(010)-oriented CuLaSrTe₃ surface [P2₁/m], 8.7 Å thick film by HSE06 hybrid DFT -> computed band gap 2.07 eV
InGeS₃, Zn_In in a sheet, site fraction 1/8 by HISS -> net spin magnetisation per cell 1 μ_B, highest spin moment of any atom 0.070 μ_B
Au₈Sc₅Hf [Cmmm] by PET-OMAD-S (machine-learned potential) -> formation energy per atom -0.70 eV per atom
IrKS₂ [R3m] by rVV10 -> computed largest gap near EF 1.106 eV, computed energy gap between occupied and unoccupied states 1.106 eV
GaIrCaSrO₆ [Cm] by DFT-LDA -> mean density of states in a window of roughly ±0.4 eV centred on EF 0.538 states/eV per atom, spin polarization P close to the Fermi level -13.98 %, highest spin moment of any atom 0.588 μ_B
SnIn₇La₄Ca₂Sr₂ [Cm], middle one of the dopant pairs by optB88-vdW -> mean density of states in a window of roughly ±0.4 eV centred on EF 0.710 states/eV per atom
(11-20)-oriented ZrYN₂ surface [R-3m], 13.2 Å thick film by r2SCAN+SOC -> E_vac − EF 2.29 eV
GaAl7Sb8 [Pmm2] by r2SCAN meta-GGA -> harmonic mean of the directional hole effective masses 0.180 m₀
Hf₂Ag₃LiBa₄S₁₀ [P1] by HSE06 hybrid DFT -> computed band gap 1.55 eV
PtCo₅MoNb [P1] by PET-OMat-S (machine-learned potential) -> formation energy per atom -0.18 eV per atom
BaSrTiRuO6 [F-43m] by r2SCAN+D3(BJ)-ATM -> net magnetization 0.20 μ_B/atom
YbAu2Si2 [I4/mmm], (100) surface, 4.3 Å film by r2SCAN meta-GGA -> E_vac − EF 4.28 eV
Al₃Sc₄N₇ [C2/m], Zn_Al (site 1 of 2), site fraction 1/9 by r2SCAN meta-GGA -> lattice parameter a 13.52 Å, b-axis lattice constant 3.051 Å, unit-cell parameter c 7.471 Å, mean dopant-site bond length (CN = 6) 2.216 Å, relative change in volume per atom 0.786 %
Fe₅USi₃ [P4/mmm], In_Si (8-fold site), site fraction 1/12 by r2SCAN meta-GGA (remark: doubtful) -> mean density of states in a window of roughly ±0.4 eV centred on EF 0.738 states/eV per atom, spin polarization P close to the Fermi level -22.78 %, net spin magnetisation per cell 18.83 μ_B, highest spin moment of any atom 2.644 μ_B
BiYO₂I₂, two-dimensional (2D) nanosheet by r2SCAN+D3(BJ) (remark: doubtful) -> electron affinity (EA) 4.18 eV
(100)-oriented barium zincate surface [Pna2₁], 12.6 Å thick film by optB88-vdW (remark: doubtful: it includes the strain energy of another functional's geometry) -> surface energy γ 0.61 J m⁻²
FeIr3 [Pm-3m], Sn substituting for Fe, 1 in 8 by DFT (PBEsol) (remark: doubtful: the cells may be in different spin or electronic states, so their differences needn't come from the stated change) -> lattice parameter a 3.787 Å, mean dopant-site bond length (CN = 12) 2.744 Å, relative change in volume per atom 3.259 %
AlRh₃ [P4/mbm], neutral Rh_Al, 32-atom simulation cell, Al-rich chemical potentials by MACE-MPA-0 (machine-learned potential) -> ΔEf 3.04 eV
(100)-oriented ZnSeF surface [C2], 6.8 Å thick film by r2SCAN meta-GGA -> electron affinity (EA) 5.29 eV
Zn₄S₃Te [R3m] by DFT (PBEsol) -> V/N 21.2 Å³ per atom
AuTa₄C₃ [P6₃/mmc] by PET-OMAD-S (machine-learned potential) -> formation energy per atom -0.63 eV per atom
Ti₃Hf₂N₄ [P-3m1], C_N (site 2 of 2), site fraction 1/16 by r2SCAN+D3(BJ) -> mean density of states in a window of roughly ±0.4 eV centred on EF 0.425 states/eV per atom
LaNiAl4Ge2 [R-3m], (10-10) surface, 5.9 Å film by r2SCAN+rVV10 -> mean density of states in a window of roughly ±0.2 eV centred on EF 0.470 states/eV per atom
CoPt4Ni4 [I4/mmm], (100) surface, 15.8 Å film by r2SCAN meta-GGA -> computed band gap 0.00 eV
CuAl2-type NiTa₂ by DFT (PBEsol) -> mean density of states in a window of roughly ±0.4 eV centred on EF 0.914 states/eV per atom
(10-10)-oriented Cu₄Ag₅ surface [P31m], 16.5 Å thick film by DFT (PBEsol) -> E_vac − EF 4.37 eV
AuZn5 [P21/m], (010) surface, 12.0 Å film by HSEsol (remark: doubtful) -> mean density of states in a window of roughly ±0.2 eV centred on EF 0.224 states/eV per atom
(11-20)-oriented SrBaO₂ surface [P-6m2], 5.5 Å thick film by r2SCAN meta-GGA -> ionization energy 2.28 eV
tantalum diboride [I4₁/amd] by PET-MAD-S 1.6 (machine-learned potential) -> C44 189.7 GPa, VRH Poisson's ratio 0.186, polycrystalline longitudinal sound velocity 6.442 km/s, vt (polycrystal) 4.003 km/s, Debye temperature from elastic wave velocities 629.4 K [experiment: TaB2 (P6/mmm): Debye temperature = 452 K (calorimetric, low-temperature heat capacity)]
(10-10)-oriented Al₃Cu₂PtZr₃ surface [P-62m], 5.7 Å thick film by HSE12s -> E_vac − EF 3.18 eV
Au₇Rh [Fm-3m], Ag_Au (next to 12 Au), site fraction 1/28 by r2SCAN meta-GGA -> mean density of states in a window of roughly ±0.4 eV centred on EF 0.562 states/eV per atom
Nb₂Te [P4/nmm], two-dimensional (2D) nanosheet, thickness of 2 layers by HSE06+D3(BJ) -> E_vac − EF 3.81 eV